DFT results

At the r²SCAN level, neutral V_Ge in Si4C3Ge (Pmc2_1) (supercell size: 32 atoms) shows a mean outward shift of the defect site's first shell of neighbours of -0.157 Å and a largest shift of a host atom of 0.366 Å.